ordered Mg<sub>0.125</sub>Zn<sub>0.875</sub>O [Pm] (ε = +1.6% along [010], all other strain components zero) was studied in DFT-PBE, where its mean nearest-neighbour (NN) spacing equals 2.006 Å, its minimum distance from Mg to its nearest neighbors equals 1.994 Å and its d<sub>max</sub> from Mg to its first coordination shell equals 2.007 Å. A sheet of AsP (+0.75% biaxial strain in its plane) was studied in DFT-PBEsol, where its mean nearest-neighbour (NN) spacing equals 2.299 Å, its separation of the outermost nuclei along the surface normal equals 2.382 Å, its minimum distance from P to its nearest neighbors equals 2.205 Å and its d<sub>max</sub> from P to its first coordination shell equals 2.388 Å. ordered Sc<sub>0.5</sub>Al<sub>0.5</sub>N [Cm] (constrained to the ScGaN<sub>2</sub> lattice) was studied in DFT (LDA), where its mean nearest-neighbour (NN) spacing equals 1.951 Å and its average nearest-neighbor distance at the 4-coordinate Al site equals 1.948 Å. SrAl<sub>2</sub>HfO<sub>6</sub> [P4/mmm] (constrained to the BaAl<sub>2</sub>HfO<sub>6</sub> lattice) was studied in DFT (r2SCAN), where its mean nearest-neighbour (NN) spacing equals 1.996 Å and its average nearest-neighbor distance at the 12-coordinate Sr site equals 2.764 Å. Within PBE+D3(BJ), GaVS<sub>2</sub>Se<sub>2</sub> [P2/m] (applied [010]–[100] shear of +1.8%) is found to have a mean nearest-neighbour (NN) spacing of 2.417 Å, a minimum distance from V to its nearest neighbors of 2.343 Å and a d<sub>max</sub> from V to its first coordination shell of 2.485 Å. Within DFT-PBE, NiPd [P-3m1] (ε = -2.25% along [1-100], all other strain components zero) is found to have a mean nearest-neighbour (NN) spacing of 2.523 Å, a minimum distance from Pd to its nearest neighbors of 2.624 Å and a d<sub>max</sub> from Pd to its first coordination shell of 2.847 Å. Within DFT (r2SCAN), a two-dimensional structure of Ge<sub>2</sub>BiSb<sub>3</sub>Te<sub>8</sub> (+0.75% equibiaxial in-plane strain) is found to have a mean nearest-neighbour (NN) spacing of 2.961 Å, a separation of the outermost nuclei along the surface normal of 11.17 Å, a minimum distance from Bi to its nearest neighbors of 3.090 Å and a d<sub>max</sub> from Bi to its first coordination shell of 3.205 Å. Within DFT-PBE, Na<sub>2</sub>CO<sub>3</sub> [C2/m] ((001) plane strained biaxially by +2.4%, remaining dimensions unchanged) is found to have a mean nearest-neighbour (NN) spacing of 1.706 Å, a minimum distance from Na to its nearest neighbors of 2.386 Å and a d<sub>max</sub> from Na to its first coordination shell of 2.786 Å.